Relaxed structures from a DFT study of an O vacancy holding one H in amorphous In-Ga-Zn oxide (In:Ga:Zn = 10:1:1)

They can include metastable forms and reference structures, such as a clean host or a free molecule. Learned potentials proposed many of the starting structures, and made any amorphous part.

A periodic cell (Ga6HIn60O104Zn6, charge -1), relaxed in r2SCAN:
177
Lattice="13.4252 0 0 0 13.4252 0 0 0 13.4252" pbc="T T T"
In 10.431 3.339 0.237
O 11.426 12.473 0.163
O 5.822 0.338 0.257
O 12.408 3.965 0.326
In 0.433 2.41 0.53
In 9.065 6.107 0.596
O 1.889 0.464 0.702
O 1.032 6.29 0.665
O 2.968 9.322 0.797
O 9.891 1.441 0.857
O 11.031 6.919 0.998
In 2.957 7.178 1.047
In 3.946 13.23 1.157
In 6.238 2.319 1.374
O 4.065 5.346 1.491
O 0.904 11.143 1.456
In 7.227 12.691 1.481
O 9.282 4.362 1.685
In 12.318 10.617 1.711
O 4.221 1.944 1.753
In 3.047 3.611 1.773
In 13.009 5.325 1.757
O 10.397 9.711 1.756
In 6.018 6.067 1.887
In 11.085 0.227 2.011
In 5.503 9.84 1.957
O 12.962 1.319 2.116
O 4.889 7.812 2.136
O 1.041 3.685 2.233
O 5.432 11.957 2.328
In 0.905 13.098 2.584
O 7.219 1.068 2.651
O 6.494 4.063 2.671
In 2.237 10.006 2.723
O 8.939 12.356 2.652
O 2.823 12.203 2.819
In 11.131 7.874 2.873
O 7.347 9.505 2.918
O 2.175 7.725 2.973
O 12.309 12.276 2.988
O 12.76 9.112 3.139
O 12.577 6.398 3.44
Ga 7.709 7.718 3.405
In 9.186 10.409 3.439
In 8.421 4.385 3.61
O 11.842 3.7 3.758
O 4.245 9.877 3.754
O 1.709 1.157 3.923
In 0.191 2.583 3.926
In 8.524 0.565 4.111
O 10.587 0.832 4.063
O 9.46 8.244 4.053
Zn 5.306 4.093 4.238
In 3.822 7.84 4.308
O 3.541 3.398 4.377
H 9.466 5.519 4.415
In 0.552 7.903 4.408
In 4.121 12.015 4.416
O 1.674 9.664 4.711
O 4.504 5.863 4.805
Zn 10.742 2.631 4.906
O 4.67 0.643 4.959
Ga 3.153 1.677 4.955
O 8.729 2.669 4.965
O 10.266 11.258 5.003
O 0.803 4.244 5.102
In 11.69 12.753 5.117
In 12.371 5.211 5.224
O 7.034 7.625 5.17
O 0.222 12.331 5.323
O 6.803 4.549 5.422
In 2.621 5.012 5.572
O 2.21 7.098 5.686
O 12.618 1.422 5.885
O 5.432 11.522 5.932
O 7.996 13.162 5.903
O 12.963 7.037 6.032
O 8.059 9.962 5.978
In 6.077 9.576 6.163
O 2.735 12.174 6.221
In 5.909 6.267 6.404
O 4.6 8.135 6.363
In 8.816 8.098 6.419
In 1.071 10.697 6.356
In 6.075 0.237 6.477
Ga 7.788 3.372 6.455
O 11.145 3.986 6.481
O 10.434 6.886 6.539
O 2.26 1.807 6.59
In 0.942 0.226 6.781
In 9.124 11.509 6.762
O 12.763 9.628 6.991
Ga 11.869 8.041 7.204
O 6.726 2.125 7.291
O 10.903 12.442 7.488
In 12.22 2.57 7.605
In 2.751 7.853 7.554
O 8.599 4.439 7.706
O 2.792 5.054 7.683
In 3.954 11.352 7.732
O 0.173 4.112 7.926
O 7.155 7.434 7.852
In 10.463 5.397 7.977
O 10.184 9.21 7.963
O 2.376 9.868 7.961
Zn 12.056 11.015 8.147
O 0.44 12.042 8.091
O 5.714 4.933 8.226
In 1.957 3.042 8.284
O 5.716 10.14 8.282
O 5.293 12.982 8.262
O 8.408 11.91 8.721
O 0.322 1.549 8.807
O 12.206 7.021 8.775
O 10.78 1.737 8.937
O 3.78 2.376 8.968
In 5.891 2.888 9.083
In 0.493 5.675 9.126
In 7.58 5.709 9.116
O 4.146 7.372 9.168
Zn 6.567 11.751 9.194
In 9.862 13.273 9.199
O 1.495 7.495 9.33
In 3.976 5.284 9.456
In 5.982 8.472 9.52
O 9.445 6.592 9.62
O 3.168 11.999 9.622
O 11.077 4.298 9.661
In 1.313 11.104 9.745
In 4.043 0.432 9.799
In 9.693 8.775 9.931
O 12.636 10.31 9.965
O 7.629 3.813 10.223
In 9.543 2.941 10.328
O 2.075 4.502 10.303
O 5.843 1.282 10.361
In 13.143 8.287 10.441
In 12.44 1.418 10.484
O 7.701 9.104 10.643
O 6.429 6.539 10.701
O 11.332 13.011 10.731
O 8.769 0.91 10.784
O 4.792 4.028 10.946
In 3.066 8.142 10.868
In 11.047 5.865 11.054
O 13.224 6.105 11.146
O 4.714 9.381 11.101
O 6.301 11.871 11.134
O 1.487 9.443 11.233
O 11.186 7.952 11.282
O 2.997 1.081 11.463
Zn 3.184 2.997 11.476
O 9.975 10.338 11.64
O 0.827 12.052 11.732
O 10.913 2.263 11.8
In 12.029 11.341 11.819
In 6.927 0.649 11.923
In 6.55 4.462 11.965
Zn 7.329 7.534 12.037
O 0.225 1.427 12.119
In 7.95 10.729 12.082
Ga 4.994 10.897 12.129
Ga 1.63 0.22 12.293
O 9.725 4.908 12.346
In 1.448 5.36 12.282
O 3.078 6.71 12.307
In 10.085 0.308 12.489
O 7.069 2.696 12.94
O 3.574 11.791 12.9
In 1.761 10.561 13.042
O 8.291 12.641 12.995
O 2.169 3.525 13.115
O 12.549 9.781 13.135
O 8.705 8.021 13.2
In 10.656 8.783 13.202
O 6.943 5.901 13.409
O 6.289 10.348 13.417

A periodic cell (Ga6HIn60O104Zn6, charge -1), relaxed in HSE06:
177
Lattice="13.4252 0 0 0 13.4252 0 0 0 13.4252" pbc="T T T"
O 11.415 12.492 0.175
O 5.832 0.351 0.288
In 10.425 3.329 0.258
O 12.374 4.01 0.308
In 0.412 2.504 0.423
O 1.077 6.367 0.539
In 9.086 6.07 0.562
O 1.973 0.457 0.667
O 2.976 9.327 0.796
O 9.919 1.437 0.891
O 11.09 6.884 0.982
In 3.011 7.206 1.007
In 3.977 13.205 1.148
In 6.259 2.33 1.398
In 3.096 3.635 1.442
O 4.116 5.367 1.385
O 0.928 11.141 1.44
In 12.963 5.531 1.548
In 7.231 12.709 1.526
O 4.236 1.998 1.731
O 9.278 4.359 1.678
In 12.345 10.602 1.733
O 10.418 9.711 1.773
In 6.06 6.047 1.922
In 11.22 0.281 1.975
O 13.062 1.36 2.012
O 1.129 3.78 2.045
In 5.532 9.808 1.962
O 4.905 7.791 2.13
O 5.445 11.917 2.283
In 0.99 13.142 2.52
O 7.253 1.088 2.668
O 6.5 4.035 2.714
In 2.257 10.017 2.72
O 8.843 12.278 2.742
O 2.861 12.217 2.807
O 2.217 7.709 2.947
In 11.127 7.853 2.864
O 7.332 9.436 2.947
O 12.418 12.301 2.967
O 12.779 9.035 3.061
O 12.575 6.337 3.376
Ga 7.734 7.668 3.462
In 9.152 10.359 3.492
In 8.453 4.335 3.643
In 0.358 2.722 3.699
O 4.226 9.854 3.731
O 11.904 3.549 3.832
O 1.719 1.205 3.909
O 10.62 0.755 3.979
O 9.48 8.218 4.007
In 8.563 0.542 4.114
Zn 5.323 3.983 4.3
In 3.88 7.805 4.258
In 0.599 7.868 4.326
H 9.519 5.511 4.356
In 4.145 11.973 4.424
O 1.53 9.708 4.647
O 4.564 5.844 4.761
O 3.661 3.294 4.861
O 4.624 0.581 5.039
Zn 10.876 2.464 5.041
O 8.829 2.649 5.01
O 0.903 4.27 5.012
O 10.275 11.197 5.047
In 11.655 12.676 5.04
Ga 3.075 1.568 5.134
In 12.433 5.128 5.151
O 7.134 7.594 5.246
O 6.866 4.516 5.419
O 0.155 12.458 5.482
In 2.692 5.039 5.58
O 2.277 7.128 5.662
O 13.045 6.955 5.928
O 8.059 9.993 5.909
O 5.526 11.524 5.89
O 8.046 13.178 5.912
O 2.81 11.961 6.111
O 12.21 1.416 6.216
In 6.093 9.589 6.163
O 4.656 8.124 6.316
In 1.065 10.763 6.337
In 5.972 6.242 6.371
In 6.121 0.207 6.47
Ga 7.841 3.356 6.477
O 11.167 4.155 6.518
O 10.469 7.076 6.594
In 8.803 8.203 6.586
O 2.077 1.598 6.713
In 9.122 11.477 6.836
O 12.742 9.626 6.979
In 0.468 0.341 7.059
Ga 12.059 7.966 7.096
O 6.761 2.119 7.313
In 2.804 7.904 7.512
O 10.854 12.386 7.629
O 8.601 4.502 7.699
O 2.77 5.057 7.678
In 3.942 11.337 7.705
In 12.035 2.769 7.822
O 0.194 4.117 7.923
O 7.151 7.446 7.904
In 10.431 5.516 7.955
O 2.345 9.866 7.96
O 9.898 9.447 8.082
In 1.947 3.043 8.206
O 5.73 4.934 8.194
Zn 11.996 10.942 8.202
O 0.398 11.994 8.159
O 5.242 12.986 8.222
O 5.696 10.136 8.275
O 12.261 7.039 8.724
O 8.28 12.055 8.692
O 0.174 1.601 8.893
O 10.66 1.748 9.048
O 3.741 2.406 8.975
In 5.891 2.882 9.075
In 0.553 5.702 9.072
In 7.576 5.711 9.135
O 4.159 7.383 9.13
Zn 6.49 11.77 9.218
In 9.789 13.28 9.247
O 1.513 7.522 9.302
In 3.999 5.304 9.394
In 5.991 8.478 9.523
O 11.052 4.306 9.603
O 9.453 6.619 9.616
O 3.147 11.995 9.582
In 4.008 0.427 9.739
In 1.316 11.077 9.764
In 9.654 8.803 10.003
O 12.622 10.28 10.013
O 7.619 3.82 10.233
O 5.799 1.271 10.348
O 2.101 4.565 10.253
In 9.512 2.964 10.408
In 13.139 8.275 10.427
In 12.36 1.362 10.558
O 6.44 6.531 10.716
O 7.662 9.094 10.716
In 3.063 8.159 10.812
O 11.256 12.986 10.787
O 8.725 0.92 10.886
O 4.803 4.045 10.877
In 11.057 5.862 11.019
O 13.23 6.107 11.089
O 4.692 9.39 11.05
O 1.486 9.433 11.242
O 6.286 11.866 11.168
Zn 3.169 2.982 11.283
O 11.187 7.941 11.283
O 2.947 1.071 11.38
O 9.941 10.327 11.693
O 0.828 12.039 11.738
O 10.89 2.257 11.844
In 12.019 11.337 11.844
In 6.869 0.662 11.933
In 6.507 4.491 11.957
O 0.205 1.385 12.136
Zn 7.279 7.558 12.099
In 7.923 10.739 12.118
Ga 4.991 10.856 12.13
In 1.517 5.43 12.175
Ga 1.638 0.209 12.283
O 9.76 4.882 12.315
O 3.14 6.749 12.258
In 10.024 0.286 12.54
O 6.991 2.724 12.938
O 2.152 3.545 12.937
O 3.59 11.772 12.888
In 1.784 10.561 13.04
O 8.251 12.621 13.047
O 8.754 7.959 13.21
In 10.657 8.791 13.218
O 12.521 9.794 13.155
O 6.952 5.894 13.417
O 6.269 10.225 13.387
